First-principles data

With DFT-PBE, we obtain for the lanthanum titanium aluminum oxide La<sub>3</sub>TiAl<sub>2</sub>O<sub>9</sub> in No. 164 a magnetization M of 0.06 μB/atom.
Calculations on the (110) surface of Nb-Fe-Zn compound NbFeZn<sub>2</sub> in No. 123 (5.8 Å thick) with DFT-PBEsol yield a magnetization M of 0.60 μB/atom.
With AM05, we obtain for the (001) surface of Co-Pt compound CoPt in No. 51 (18.2 Å thick) a magnetization M of 1.16 μB/atom.
With DFT-PBE, we obtain for a sheet of Cd2FeCoBr8 a magnetization M of 0.58 μB/atom.
With DFT-PBEsol, we obtain for the (110) surface of Fe-Co-Al compound Fe<sub>2</sub>CoAl in No. 123 (5.7 Å thick) a magnetization M of 1.54 μB/atom.
Calculations on the Co-Pt-Ag-Al compound CoPtAgAl in No. 216 with DFT-PBEsol (remark: doubtful) yield a magnetization M of 0.19 μB/atom.
With DFT (LDA), we obtain for the (001) surface of RhCo in C2/m (15.8 Å film) a magnetization M of 1.03 μB/atom.
Calculations on Mn<sub>2</sub>SbAs in No. 187 with DFT-r2SCAN yield a magnetization M of 1.73 μB/atom.
With DFT-PBEsol, we obtain for the (11-20) surface of CoPt2NiSi2 in R3m (5.7 Å film) a magnetization M of 0.13 μB/atom.
With DFT-PBE, we obtain for the (110) surface of molybdenum nickel silicide MoNiSi in No. 216 (5.9 Å thick) a magnetization M of 0.19 μB/atom.
Calculations on the cadmium manganese chloride CdMnCl<sub>4</sub> in No. 12 with LDA+U yield a magnetization M of 0.83 μB/atom.
Calculations on the (110) surface of Mn-Fe compound MnFe in No. 221 (7.8 Å thick) with DFT (LDA) (remark: doubtful) yield a magnetization M of 0.40 μB/atom.